PtSe2 (0001) (P-3m1)/SrIn2O4 (100) (Pnma) by r2SCAN+rVV10 => shortest distance across the interface 2.61 Å, interface dipole -0.56 eV
ZrH2 (101) (I4/mmm)/KMgF3 (100) (Pm-3m) by r2SCAN+rVV10 => shortest distance across the interface 2.10 Å, interface dipole 1.17 eV
PrMg2 (110) (Fd-3m)/In2O3 (110) (Ia-3) by r2SCAN+rVV10 => shortest distance across the interface 1.95 Å, interface dipole -0.61 eV
Fddd TiSi2(001) on I-42d ZnSiAs2(110) by r2SCAN+rVV10 => shortest distance across the interface 2.40 Å, interface dipole -0.85 eV
NbN (10-10) (P-6m2)/Cs2HgO2 (001) (I4/mmm) by r2SCAN+rVV10 => shortest distance across the interface 3.27 Å, interface dipole 2.93 eV
NbRu (110) (P4/mmm)/InPO4 (010) (Cmcm) by r2SCAN+rVV10 => shortest distance across the interface 2.06 Å, interface dipole -2.91 eV
TaN (10-10) (P-62m)/ScAlN2 (100) (Pmc2_1) [wurtzite (11-20)] by r2SCAN+rVV10 => shortest distance across the interface 2.08 Å, interface dipole 0.39 eV
NbTe4 (111) (P4/mcc)/In6WO12 (0001) (R-3) by r2SCAN+rVV10 => shortest distance across the interface 1.94 Å, interface dipole -0.14 eV
I4/mmm MoSi2(110) on Pnma Sb2S3(100) by r2SCAN+rVV10 => shortest distance across the interface 2.22 Å, interface dipole -0.55 eV
TiAl (101) (P4/mmm)/Cu2CdGeS4 (010) (Pmn2_1) by r2SCAN+rVV10 => shortest distance across the interface 2.33 Å, interface dipole -0.58 eV
CuSe2 (010) (Pnnm)/BiS2 (110) (C2/m) by r2SCAN+rVV10 => shortest distance across the interface 3.10 Å, interface dipole 0.33 eV
MnIr (112) (P4/mmm)/HgCdTe2 (112) (P-4m2) [zincblende (110)] by r2SCAN+rVV10 => shortest distance across the interface 2.65 Å, interface dipole 0.01 eV